First-principles data

Crystal & Space group & Method & Reflectance at 450 nm [%] & Reflectance at 550 nm [%] & Reflectance at 633 nm [%] & Reflectance at 650 nm [%] \\
\hline
La2Pt4Ga3P & No. 115 & r²SCAN & 46 & 45 & 53 & 56 \\
Ir5Zn2SiB2 & No. 127 & r²SCAN & 44 & 48 & 48 & 47 \\
Ca2In17 & No. 166 & r²SCAN & 79 & 82 & 82 & 82 \\
BaSr5Au6 & Cmmm & r²SCAN & 18 & 45 & 53 & 55 \\